At the HSE06+D3 level, BeSnI4 (space group Cm, monoclinic) shows a volume of 36 Å³ per atom.

According to DFT (r2SCAN), Ni6Sn2Si (space group P-62m, hexagonal) has a net magnetization of 0.0 μB per atom.

At the PBE level, the Rh/Pt/Ru(0001) surface shows a d-band centre (ε_d) of -1.67 eV, a minimum exchange energy with the second layer of -0.65 eV, an overpotential for the oxygen reduction reaction of 1.35 V, an overpotential for H₂ evolution of 0.52 V and a dissolution potential U_diss of 0.603 V.

At the PBEsol level, SiO2: α-quartz with 2 H added, in charge state +2, structure f892c8 shows a total energy change from the initial state of 0.80 eV.

According to the study of a defect (r²SCAN, against HSE06's band edges), Tl at the Pb position (Tl_{Pb}) in pre-perovskite PbTiO3 has a defect formation energy at mid-gap under the most favorable growth conditions of 0.29 eV, a defect emission peak energy of 0.99 eV and a classical carrier capture barrier ΔE_b of 0.20 eV.

At the DFT (PBEsol) level, antiperovskite Ni3CdC shows a mass density of 9.05 g/cm³ and a density of states at the Fermi energy of 0.93 per eV per atom.

According to G0W0@r²SCAN, Ca3CdS4 (space group Pm-3m, cubic) has a smallest direct quasiparticle gap from G0W0 on top of r2SCAN of 1.98 eV and a G₀W₀/r²SCAN gap difference E_g(direct) − E_g(fundamental) of 0.40 eV.

According to r²SCAN+rVV10, PbZn4Sn3O12 (space group R3c, rhombohedral) has an E_f of -1.7 eV/atom.